First-principles data

r2SCAN+U run on UPdBa₂O₆ in Fm3̄m finished: ρ_calc = 7.66 g cm⁻³, ΔE vs. competing phases = 78 meV atom⁻¹
r2SCAN+rVV10 run on magnesium selenide in P4₂/mnm finished: ρ_calc = 3.16 g cm⁻³, E_coh = 3.68 eV per atom [measured: MgSe (phase not stated): cohesive energy = 662 kJ/mol (heats of formation); MgSe (rock salt, Fm-3m): density = 4.21 g/cm³]
DFT (r2SCAN) run on AcRuO3 in Pm-3m finished: ρ_calc = 9.66 g cm⁻³, ΔE vs. competing phases = 124 meV atom⁻¹, E_coh = 5.97 eV per atom, electronic density of states at the Fermi level N(E_F) = 0.45 per eV per atom
r2SCAN+rVV10 run on Cs₂GeI₆ in Fm3̄m finished: ρ_calc = 4.92 g cm⁻³, ΔE vs. competing phases = 33 meV atom⁻¹, E_coh = 2.53 eV per atom
DFT (r2SCAN) run on NaMn3O4 in Pm-3m finished: ρ_calc = 5.09 g cm⁻³, ΔE vs. competing phases = 125 meV atom⁻¹, E_coh = 4.63 eV per atom, electronic density of states at the Fermi level N(E_F) = 0.23 per eV per atom
DFT-PBE run on CsGaCl4 in P-421c finished: ρ_calc = 2.46 g cm⁻³, ΔE vs. competing phases = -102 meV atom⁻¹, E_coh = 3.09 eV per atom
DFT (r2SCAN) run on HgAgCs₂F₆ in P4₂/mnm finished: ρ_calc = 6.04 g cm⁻³, ΔE vs. competing phases = 5 meV atom⁻¹, E_coh = 3.14 eV per atom
r2SCAN+rVV10 run on Ag3FeCl6 in R3 finished: ρ_calc = 4.49 g cm⁻³, E_coh = 3.09 eV per atom
r2SCAN+rVV10 run on Sr2Mg2Bi2O in I4/mmm, no spin finished: ρ_calc = 6.22 g cm⁻³, E_coh = 3.63 eV per atom
DFT-PBE run on RuSc₆Te₂ in P6̄2m finished: ρ_calc = 5.19 g cm⁻³, ΔE vs. competing phases = -22 meV atom⁻¹, E_coh = 4.76 eV per atom, electronic density of states at the Fermi level N(E_F) = 1.07 per eV per atom
DFT (r2SCAN) run on Co₂TiAs in Fm3̄m finished: ρ_calc = 8.00 g cm⁻³, ΔE vs. competing phases = 341 meV atom⁻¹, E_coh = 4.56 eV per atom, electronic density of states at the Fermi level N(E_F) = 0.36 per eV per atom
DFT-PBE run on NiSe in R3m finished: ρ_calc = 7.09 g cm⁻³, ΔE vs. competing phases = 4 meV atom⁻¹, E_coh = 3.97 eV per atom, electronic density of states at the Fermi level N(E_F) = 0.57 per eV per atom [measured: density = 7.114 g/cm³ (γ, millerite type, powder, X-ray); NiSe (phase not stated): cohesive energy = 728 kJ/mol, or 3.77 eV per atom (heats of formation)]
r2SCAN+rVV10 run on alpha-PbSnF4 in P4/nmm finished: ρ_calc = 7.12 g cm⁻³, ΔE vs. competing phases = -12 meV atom⁻¹, E_coh = 4.21 eV per atom [measured: density = 6.57 g/cm³ (tetragonal, X-ray density)]
DFT (r2SCAN) run on Mg2NCl in R-3m finished: ρ_calc = 2.55 g cm⁻³, ΔE vs. competing phases = 113 meV atom⁻¹, E_coh = 3.65 eV per atom
DFT-PBE run on A15 AuZr₃ finished: ρ_calc = 9.28 g cm⁻³, ΔE vs. competing phases = -41 meV atom⁻¹, E_coh = 5.77 eV per atom, electronic density of states at the Fermi level N(E_F) = 1.08 per eV per atom
DFT-PBE run on B₄CN₄ in Fmm2 finished: ρ_calc = 1.73 g cm⁻³, ΔE vs. competing phases = 111 meV atom⁻¹, E_coh = 7.00 eV per atom